First-principles data

crystal  space group  system  theory  remark  result
gaseous InHF⁻  -  singlet, anion of: fluorohydridoindium  ωB97X-D3(BJ)  -  energy of zero-point vibrations 0.133 eV
Mo(110) with one threefold-site O atom per two top-layer Mo atoms (2×1 periodicity)  -  surface Mo atom (bonded to 2 O and 10 Mo, and to C of the adsorbate; 1.2 Å below the adsorbate-free surface's top heavy atom; one of 2 alike) beside reacted Mo(CO)6 (split into C5MoO5 (on Mo and O) and CO (on Mo)), adsorbed at an areal density of 0.89/nm²  PBEsol ΔSCF on r2SCAN+rVV10 geometries  its lab check passed, but had no case like this; other products may be lower  Mo 3d5/2 core-electron binding energy (CEBE) from E$_{F}$ on a scale anchored to one measured line 228.14 eV; molybdenum 3d5/2 core-electron binding energy shift (ΔCEBE) from the same level in the substrate 0.25 eV
gas-phase dissociative electron attachment e⁻ + InMe3(PMe3) → InMe2(PMe3)⁻ + CH3  -  -  PBE0-D3(BJ)//ωB97X-D3(BJ)  not checked against measurements  0 K thermochemical threshold energy 1.99 eV
LaPdSn2  Cmcm  r2SCAN structure, axes a < c < b  LAK  -  ballistic conductance per unit area across the (111) plane 0.422 ×10¹⁵ S/m²
OZn  P6$_{3}$mc  wurtzite phase, under pure shear stress on the (10$\bar{1}$1) plane in the [$\bar{1}$2$\bar{1}$0] direction  RPBE  -  shear stress based on instantaneous area at a shear strain γ of 21% 7.35 GPa; shear stress based on instantaneous area at a shear strain γ of 24.5% 8.14 GPa; shear stress based on instantaneous area at a shear strain γ of 28% 8.56 GPa; shear stress based on instantaneous area at a shear strain γ of 31.5% 8.31 GPa
transition state of the gas-phase ligand exchange Ir(acac)(CO)2 + Al(CH3)3 → Ir(CH3)(CO)2 + Al(acac)(CH3)2  -  singlet path; acac: acetylacetonate  ωB97X-D3(BJ)  -  magnitude of the imaginary wavenumber 123 1/cm; Hirshfeld group charge Q of the atoms originating from the first reactant 0.22 e
bare Cu(100) surface  -  MoF6 adsorbed, lateral cell area: 1.01 nm²  transition-state theory on optB88-vdW//r2SCAN+rVV10  not checked against measurements  activation energy for molecular desorption from the Arrhenius equation at 250 °C 1.27 eV; log10[k$_{des}$,mol (s⁻¹)] at 150 °C 0.1; log10[k$_{des}$,mol (s⁻¹)] at 250 °C 3.0; log10[k$_{des}$,mol (s⁻¹)] at 350 °C 4.9; log10[k$_{des}$,mol (s⁻¹)] at 450 °C 6.3
θ-TaN(0001), with a full layer of NH in the places of the next N  -  reaction N-H* + HfCl4 → N-HfCl3* + HCl (first ligand exchange), 0.89 nm² slab cell  r2SCAN+rVV10  -  transition-state interatomic distance of the H–Cl bond made in the reaction 1.50 angstrom; transition-state interatomic distance of the Hf–N bond made in the reaction 2.19 angstrom; TS bond length of the N–H bond that is cleaved 1.42 angstrom; TS bond length of the Hf–Cl bond that is cleaved 3.36 angstrom; lower bound on the magnitude of the imaginary frequency at the transition state 662 1/cm
one Ir atom adsorbed on the W(110) slab with an applied equibiaxial tensile strain of 1.5%  -  -  PBEsol  the same calculation in r2SCAN+rVV10 missed its lab check on metal adatoms  E$_{b}$ of the adatom relative to the free atom (negative = bound) -8.572 eV
post-reaction complex for the gas-phase silyl transfer InCl$_{3}$ + Si$_{2}$H$_{6}$ → In(SiH$_{3}$)Cl$_{2}$ + SiH$_{3}$Cl  -  singlet state  ωB97M-V//ωB97X-D3(BJ)  not checked against measurements  enthalpy relative to the separated reactants at 298 K -74.2 kJ/mol
gas-phase dissociation MoO2Cl2(OMe2) → MoO2Cl(OMe2) + Cl  -  -  PBE0-D3(BJ)//ωB97X-D3(BJ)  not checked against measurements  dissociation energy at 0 K 3.49 eV
polar Pca2₁ phase of Hf$_{0.5}$Zr$_{0.5}$O$_{2}$ with 6.25 cat.% Si  -  fully relaxed at zero stress, one Hf$_{15}$Zr$_{15}$Si$_{2}$O$_{64}$ special quasirandom structure, uniform switching path that exchanges the polar and spacer layers  HSE06 on r2SCAN+rVV10 geometries  another path to the same state is lower  calculated E$_{g}$ (at the transition state) 6.0 eV
EtI adsorbed on Si(100)-(2×1), with one OH and one H on each dimer, and every OH on the same side of the row  -  coverage 0.85 per nm², intact  r2SCAN+rVV10  not checked against measurements  adsorbate binding energy E$_{b}$ (more negative = stronger binding) -0.44 eV
non-crystalline In–Ga–Zn oxide with [In]:[Ga]:[Zn] = 4:2:3  -  O atom (bonded to 2 In and 2 Ga; 2.92 Å from the defect) at an O vacancy (charge +2; the missing O was bonded to 2 In and 2 Ga; nearest metals Ga at 2.3 Å, In at 2.3 Å, Ga at 2.6 Å, In at 2.6 Å and In at 3.4 Å)  LAK on r2SCAN geometries  such values missed their lab check; a learned potential made the glass  electric quadrupole coupling constant C_Q of the O-17 nucleus 2.18 MHz
reaction [Sc(OH)$_{2}$(H$_{2}$O)$_{4}$]⁺(aq) ⇌ [Sc(OH)$_{3}$(H$_{2}$O)$_{3}$](aq) + H⁺(aq)  -  -  ωB97M-V/SMD//B3LYP-D4 with no outer waters and a literature proton hydration energy  this method missed its lab check; the method's mean absolute error on like measurements is 4.1 log units; a structure keeps a stray imaginary mode  ionisation constant pKa at 25 °C 6.3; standard-state reaction Gibbs free energy (25 °C) 36.0 kJ/mol
amorphous In-Ga-Zn oxide (In:Ga:Zn = 3:1:1)  -  Ga atom (bonded to 5 O; 3.00 Å from the defect) at interstitial H (charge -1; as a hydroxyl; nearest metals In at 2.7 Å, In at 2.7 Å, In at 2.9 Å, In at 3.0 Å and Ga at 3.0 Å)  LAK on r2SCAN geometries  such values missed their lab check; a learned potential made the glass; metals trap two of the electrons, and in HSE06 such forms are almost never as stable as charge +1  C_Q(⁷¹Ga) -7.2 MHz